According to r²SCAN, an O_N center in TiZrCN (#160) (1 in 7) has a substitution energy of -2.0 eV. At the r²SCAN level, Y2CuAgSe4 (#6) shows a hole mass (harmonic mean over directions) of 0.468 m_e, a shear modulus (Hill average) of 21.22 GPa, a Young's modulus (Hill average) of 56.27 GPa, an energy of mixing from YCuSe2 and YAgSe2 in the P2/m structure of 13.33 meV/atom, a Poisson's ratio (Hill average) of 0.326 and a longitudinal speed of sound in a polycrystal of 3.831 km/s.